wurtzite GaN [P63mc], Li on Ga's site next to P on N's site, charge +1, spin 1/2, about C1 symmetry, nucleus: Li with 3 N at 1.88 to 2.00 Å, 1 P at 2.28 Å and 3 Ga at 2.49 to 2.72 Å, part of the defect, 2.28 Å from the atom with the most spin | r2SCAN on HSE06 geometries (remark: this charge is never the stable one) | ⁷Li Fermi contact coupling A_iso 7.68 MHz | axial component b of the ⁷Li hyperfine tensor (A∥ = A_iso + 2b) 1.01 MHz | nuclear quadrupole coupling constant of lithium-7 -0.41 MHz | Voronoi spin population of the atom 0.018 electrons
monoclinic hafnium(IV) oxide, Y_Hf-Li_i associate, charge +1, spin 1/2, about C1 symmetry, nucleus: Li with 5 O at 1.80 to 2.19 Å and 3 Hf at 2.43 to 2.81 Å, part of the defect, 5.15 Å from the atom with the most spin | r2SCAN on HSE06 geometries (remark: a lower, rearranged state exists) | ⁷Li Fermi contact coupling A_iso -0.03 MHz | axial component b of the ⁷Li hyperfine tensor (A∥ = A_iso + 2b) 0.18 MHz | nuclear quadrupole coupling constant of lithium-7 0.22 MHz | Voronoi spin population of the atom 0.000 electrons